Compound  Space group  Functional  Volume per atom [Å³ per atom]
MoRu  P-6m2  DFT (PBE)  15